Calculated properties

1. beta-tin Si: WC (remark: doubtful: it includes the strain energy of another functional's geometry) energy relative to the diamond cubic phase 216.8 meV per atom